Simulation summary

Formula; Case; Theory; Remark; ⁶⁹Ga isotropic hyperfine coupling [MHz]; b(⁶⁹Ga) (axial hf term, A∥ = a + 2b) [MHz]
hexagonal GaN; P_N defect, charge +1, spin 1/2, about C1 symmetry, nucleus: Ga with 3 N at 1.93 Å and 1 P at 2.23 Å, 2.23 Å from the atom with the most spin; r2SCAN on HSE06 geometries; "the isotropic part lacks core polarization; in a test radical the isotropic part was over 25% off the all-electron value"; -40.2; -1.85